| crystal | space group | system | functional | remark | strain averaged over the two transverse directions [%] |
|---|---|---|---|---|---|
| Zn₂HfBa | P4/mmm | +1% uniaxial strain along [110] | DFT-PBEsol | - | -0.170 |
| Fe₅Mn₂ | R3̄m | +3% uniaxial strain along [0001] | DFT-PBE | doubtful | -0.507 |
| In2BAs3 | P3m1 | -0.5% uniaxial strain along [0001] | DFT-PBEsol | - | 0.152 |
| ZnMg₂O₃ | P3̄m1 | +1% uniaxial strain along [0001] | DFT-PBE | - | -0.196 |